Simulation summary

| compound | system | functional | a-axis length [Å] | ⟨d_NN⟩ (dopant site, 8-fold coordination) [Å] | lattice volume change on a per-atom basis [%] |
|---|---|---|---|---|---|
| Heusler Co2MnSi | point defect In_Mn, site fraction 1/8 | r²SCAN | 5.623 | 2.498 | 2.090 |